DFT results

At the r²SCAN+rVV10 level, w-GaN with 12.5% Ti and 4.17% compensating vacancies on the cation sublattice (0 GPa, one Ga40Ti6N48 quasirandom supercell, spatially uniform +P to −P switching through P6_3/mmc) (remark: not checked against measurements) shows an energy barrier for polarization reversal of 334.6 meV per formula unit, a reaction energy of polarization switching, E_final − E_initial, without dopant rearrangement of 21.1 meV per formula unit and a c-axis spontaneous polarization, half the polarization change on switching of 131.6 μC cm⁻².
According to DFT-PBEsol, Al0.83Sc0.17N (wurtzite), Lu content 16.7% of cation sites (0 GPa, Al32Sc8Lu8N48 quasirandom supercell, single configuration) has an ε⊥^S (static, E ⊥ c) of 9.98 and a κ33 (static, fixed strain) of 13.23.
According to DFT-PBEsol, 6-atom W cluster on the Rh(111) surface (before reaction with the surface) (remark: the same calculation in r2SCAN+rVV10 missed its lab check; a larger cell may hold a lower, longer shape) has an energy of the heaped or upright form less the flat-lying form of 0.67 eV.
At the DD-PBE0 level, interstitial O in non-crystalline Ga2O3 (site whose q = 0 relaxed structure is a peroxide, Ga–O distances 1.95 and 2.10 Å to one O and 1.93 and 2.01 Å to its partner, n-type limit with EF at the CBM, ½O2 reservoir) (remark: a learned potential made the glass; not checked against measurements, and a related check on crystals missed; a single hole may be bound too weakly; one site in one model) shows a charged-state formation energy (q = -1) of -1.24 eV.
According to HSE06-D3//r²SCAN+rVV10, B2H6 on F-terminated monoclinic ZrO2(-111), 18.0 F per nm² (adsorbed as the whole molecule, 0.75 per square nanometre) (remark: not checked against measurements; the surface is metastable, as it has a lower form) has a binding energy to the surface (negative if bound) of -0.42 eV.
At the DFT-r2SCAN level, Al substituting for Zr (AlZr) in HfZrO4 in P21 (atomically ordered alloy) shows an aluminum Bader net charge at a total defect charge of +1 of 2.60 e and an aluminum Bader net charge at a total defect charge of -1 of 2.59 e.
According to r²SCAN+rVV10, a single W adatom on bare wurtzite ZnO(10-10) (unreacted with the surface) (remark: this method missed its lab check; rests on an intact structure that is metastable against reacting with the surface) has an adatom binding energy Eb, free-atom reference (positive = bound) of 2.73 eV.
At the r²SCAN on rescaled PBEsol geometries level, a freestanding 0.2 nm thick membrane with (111) surface orientation, made of Co in Fm-3m (1 atom thick, at 300 K, current in the [1-21] direction) (remark: not checked against measurements) shows a ballistic conductance per unit width G/W of 5.78 G₀/nm, a Sharvin conductance per unit area of 2.21 ×10¹⁵ S/m², a ballistic conductance per unit area relative to bulk of 1.74, a conductivity ratio σ/σ_bulk assuming equal, constant relaxation times of 1.75 and a majority-spin ballistic conductance fraction G_maj/(G_maj + G_min) of 28 %.
According to r²SCAN with semicore states, an O atom (bonded to 2 In, 1 Ga and 1 Zn at 1.89 to 2.18 Å) in InGaZnO4 quenched into the amorphous state at 270 K ps⁻¹ (non-defective cell, melt-quench realization 2) (remark: such values missed their lab check; a learned potential made the glass) has an oxygen-17 quadrupolar coupling C_Q of 2.41 MHz.
At the DFT-PBEsol level, GaN (wurtzite), In content 8.33% of cation sites ((0001) film, +3% biaxial strain, one Ga44In4N48 SQS) (remark: not checked against measurements) shows a lattice constant a of 3.308 Å and a c lattice parameter of 5.148 Å.
At the r²SCAN+rVV10 level, the band of the bend of OH bonded to Si (mixed with the rock of NH2 bonded to Si; the 3rd highest in wavenumber of 3 such; one mode per cell) on amorphous Si2N2O with 1.7 NH2, 3.4 OH and 3.4 NH per nm² (1.2 nm² cell) (remark: such values missed their lab check in r2SCAN+rVV10; one small patch, and a learned potential made the glass) shows a harmonic frequency of 851 cm-1.
According to DFT-HSE06, C on O's site in WO3 in P21/c (on the 4e site with 2 W neighbours at a mean 1.97 Å) (remark: not converged with the cell's size; a lower state may be missing; an unsure finite-size correction; the host's gap is unsure) has a charge-state transition level (6+/5+) referenced to the VBM of 2.62 eV and a charge-state transition level (6+/5+) under the CBM of 0.49 eV.
At the B2GP-PLYP-D3(BJ)//ωB97X-D3(BJ) level, the gas-phase dissociative ionization e⁻ + ZnMe2(py) → ZnMe2⁺ + pyridine + 2 e⁻ (py: pyridine) (remark: not checked against measurements) shows a 0 K thermochemical threshold energy of 9.31 eV.
At the r²SCAN-D4//ωB97X-D3(BJ) level, the gas-phase ion-pair formation e⁻ + NiCpF → NiCp⁺ + F⁻ + e⁻ (remark: not checked against measurements) shows a 0 K thermochemical threshold energy of 8.85 eV.
According to binary-encounter-Bethe (BEB) theory on Hartree-Fock orbitals with an ωB97M-V threshold, gaseous Co(SiH3)(CO)2 (name: dicarbonyl(silyl)cobalt) (remark: not checked against measurements; its ionization threshold is unsure; Hartree-Fock's electronic state may differ from DFT's; a ground state's spin is unsure) has a total EI cross section (10 eV) of 0.301 Å², a total EI cross section (12 eV) of 0.835 Å², a total EI cross section (15 eV) of 2.19 Å², a total EI cross section (20 eV) of 4.37 Å², a total EI cross section (30 eV) of 8.11 Å² and a total EI cross section (50 eV) of 11.2 Å².
At the DD-RSH-CAM level, Ti substituting for Ga (TiGa) in α-GaN (remark: this method missed its lab check on levels) shows a ZPL position for hole capture by a center of charge 0 of 3.26 eV, a lattice reorganization energy λ (h⁺ capture, initial q = 0) of 0.72 eV, an average phonon energy for hole capture in charge state 0 of 82 meV, a lower-bound Huang-Rhys factor for capture of a hole by the defect with charge 0 of 8.8, a crossing-point barrier for nonradiative multiphonon hole capture by the center in charge state 0 of 2.21 eV and an emission peak energy for radiative hole capture in charge state 0 of 2.53 eV.
At the harmonic transition-state theory on r²SCAN+rVV10//rev-vdW-DF2 level, PH* + * → H* + P* on Ni/Si-terminated NiSi(111), with * a surface site (remark: the same calculation in rev-vdW-DF2 missed its lab check on barriers) shows a 200 °C forward rate constant, log10(k/s⁻¹) of 11.2, a 300 °C forward rate constant, log10(k/s⁻¹) of 11.6, a 400 °C forward rate constant, log10(k/s⁻¹) of 11.9 and a log10 of the site-normalized backward rate constant in s⁻¹ at unit coverages, 300 °C of 3.8.
At the DFT-r2SCAN level, an O atom (bonded to 2 In and 1 Ga; 3.20 Å from the defect) at an O vacancy holding one H (charge -1; as H on metal; the missing O was bonded to 2 In and 1 Ga; nearest metals In at 1.7 Å, In at 1.8 Å, In at 2.1 Å, In at 3.0 Å and In at 3.6 Å) in amorphous 4:1:1 indium-gallium-zinc oxide (remark: not checked against measurements; a learned potential made the glass; it may ionize in a larger cell; metals trap two of the electrons, and in HSE06 such forms are almost never as stable as charge +1; without the cell's charged background, about 0.2 eV higher per unit of positive charge; with the core hole its sign may differ) shows an initial-state contribution to the O 1s binding energy shift from the average over O atoms in the defect-free film of -0.28 eV and a ΔEB(O 1s, initial state) with respect to the same site in the defect-free cell of 0.05 eV.
At the PBEsol on HSE06 geometries level, Ti on Sn's site in rutile SnO2 in P42/mnm (charge +1, spin 1/2, about C2v symmetry) shows a sum of O atomic spin populations of 1.05 electrons, a sum of Sn atomic spin populations of -0.03 electrons and a sum of Ti atomic spin populations of -0.02 electrons.
At the DFT-r2SCAN level, an O atom (bonded to 1 In and 3 Zn; to 1 In and 2 Zn without the defect; 3.68 Å from the defect) at an O vacancy (charge +2; the missing O was bonded to 3 In and 1 Zn; nearest metals In at 2.1 Å, In at 2.2 Å, Zn at 2.3 Å, In at 2.7 Å and Zn at 3.2 Å) in a-InZnO (In:Zn = 2:1) (remark: not checked against measurements; a learned potential made the glass; includes a lasting rearrangement of the glass; without the cell's charged background, about 0.2 eV higher per unit of positive charge; with the core hole its sign may differ) shows an initial-state contribution to the O 1s binding energy shift from the average over O atoms in the defect-free film of -0.07 eV and a ΔEB(O 1s, initial state) with respect to the same site in the defect-free cell of 0.34 eV.
At the HSE06 + Boltzmann transport with a constant relaxation time level, B33 ZrAl (r2SCAN cell and atomic positions, with b > c > a) (remark: the same calculation in r2SCAN missed its lab check on Hall coefficients for a constant mean free path; so anisotropic that a polycrystal's value can lie far from the mean) shows an ordinary RH at 295 K (H ∥ a, low-field limit, negative if electron-like) of 11.9 ×10⁻¹⁰ m³/C, an initial slope dρ_H/dB of the ordinary Hall resistivity for B ∥ b at 295 K (negative if electron-like) of 0.465 ×10⁻¹⁰ m³/C, a low-field ordinary Hall coefficient RH at 295 K for B ∥ c of 0.765 ×10⁻¹⁰ m³/C and a direction-averaged initial slope dρ_H/dB of the ordinary Hall resistivity at 295 K (negative if electron-like) of 4.38 ×10⁻¹⁰ m³/C.
At the DD-r²SCAN level, the O self-interstitial complexed with the O self-interstitial (O_i–O_i) in ferroelectric orthorhombic HfO2 (ground-state configuration in each charge state) (remark: not checked against measurements) shows a charge-state transition level (0/2-) referenced to the VBM of 2.63 eV, a pressure coefficient of the energy separation from the VBM up to the (0/-2) level of 5 meV/GPa and a pressure coefficient of EC − ε(0/-2) of 6 meV/GPa.
According to rev-vdW-DF2, the reaction TiCpCl* → TiCl* + (Cp)* on Si-terminated C54-TiSi2(111) precovered with 8.8 Si per nm² (in-plane cell area 1.36 nm²) (remark: this method missed its lab check on clean surfaces' barriers; the saddle is mainly another motion than the bond's breaking) has an Ea from the adsorbed reactant of 1.29 eV and a reverse activation energy relative to the separately adsorbed products of 0.42 eV.
At the r²SCAN+rVV10 level, non-polar orthorhombic (Pbcn) HfO2 with Zr on 50% of the cation sites (stress-free, one quasi-random Hf16Zr16O64 cell) shows an average Bader charge of Zr of 2.71 e, an average Bader charge of Hf of 2.74 e and an average Bader charge of O of -1.36 e.